Computed values

The (001) facet of Na3AsS4 (P-421c) (10.8 Å slab) was studied in rev-vdW-DF2, where its ionization potential equals 6.1 eV. In the lab, PtSi (Pnma) shows a work function of 5.4 eV (approximate mid-value of reported values). The (100) facet of orthorhombic PtSi (Pnma) (11.2 Å slab) was studied in optB86b-vdW, where its work function φ equals 5.1 eV. Within vdW-DF-cx, A15 Nb3Ge (remark: doubtful) is found to have a density of states N(E) averaged over approximately EF ± 0.4 eV of 1.043 states/eV per atom. Within DFT (PBE), the Sn_Al defect (site 3 of 5) in ordered W0.5Mo0.5Al5 (P312) (site fraction 1/30) is found to have an a-axis lattice constant of 4.944 angstrom, a unit cell dimension c of 8.912 angstrom, a mean dopant-site bond length (CN = 12) of 2.865 angstrom and a change in average atomic volume of 1.435 %. The (11-20) facet of ordered Hg0.4Zn0.6S (R3m) (7.8 Å slab) was studied in rVV10, where its electron affinity χ equals 4.5 eV. Within DFT (PBE), the (0001) facet of hexagonal CuS (21.6 Å slab) (remark: doubtful: it includes the strain energy of another functional's geometry) is found to have a surface formation energy of 0.6 J m-2. Within rigid-ion Morse (force field), ZnMgGe2O6 (R3) is found to have a polycrystalline shear modulus in the Voigt-Reuss-Hill approximation of 89.64 GPa, a VRH Young's modulus of 232.3 GPa, a c11 of 383.4 GPa, a c12 of 147.8 GPa, a c13 of 88.76 GPa and a c33 of 309.0 GPa. Within DFT-LDA, Ag2Sb2TeSe3 (I4/mmm) (remark: doubtful: it includes the strain energy of another functional's geometry) is found to have a ΔEf of -0.1 eV per atom. Within PET-OMat-S (machine-learned potential), the (11-20) surface of Al2PAs (R3m) (9.9 Å film) is found to have a surface formation energy of 0.8 J m-2. The (11-20) facet of ZnSiN2 (R3m) (6.1 Å slab) was studied in PET-OMat-S (machine-learned potential), where its surface formation energy equals 1.1 J m-2. Within HSE06 hybrid DFT, the (110) surface of Ge2N2O (Imm2) (5.9 Å film) is found to have an ionization potential of 7.3 eV. The S_Te defect (next to 3 Bi) in a sheet of GeBi2Te4 (site fraction 1/16) was studied in r2SCAN meta-GGA (remark: doubtful), where its electron affinity χ equals 4.4 eV. Within DFT-LDA, TiWCN (P3m1) is found to have a lowest optical phonon frequency at Γ (imaginary shown as negative) of 197.4 cm^-1. Within SCAN, the Ni_Co^{×} defect in CuNiCo (I4mm) (simulation box of 27 atoms) is found to have a density of states N(E) averaged over approximately EF ± 0.4 eV of 0.817 states/eV per atom, an electron spin polarization in an energy window around EF of -60.77 %, a total spin moment ms of the cell of 20.89 μB and a highest spin magnetic moment among all atomic sites of 1.964 μB. Within DFT (PBE), the Va_W^{×} defect in W2B (I4/mcm) (B-rich environment, 24 atoms per supercell) (remark: doubtful: it includes the strain energy of another functional's geometry) is found to have an E_form of 2.2 eV. A two-dimensional structure of SnGeSSe3 (Cm) (4 monolayers) was studied in PBE+D3(BJ), where its mean nearest-neighbour distance equals 2.545 angstrom, its vertical height h between the lowest and highest atoms equals 20.76 angstrom and its mean layer spacing equals 5.882 angstrom.